1. La2ScAg3 [P4/mmm, #123]: r2SCAN meta-GGA number of 4d electrons per silver atom in filled states 9.7, normalized first moment of the occupied Ag 4d projected density of states about E_F -5.13 eV
2. VNi14Ge [P4/mmm, #123]: r2SCAN meta-GGA total magnetic moment per atom 0.39 μ_B/atom
3. V3Ga [Cmcm, #63]: r2SCAN meta-GGA average volume per atom 13.6 A^3/atom
4. ScInSnCl6 [P312]: r2SCAN+SOC VB spin splitting 5 meV, k-linear spin-splitting coefficient of the valence band 0.06 eV Å, conduction-electron spin splitting 16 meV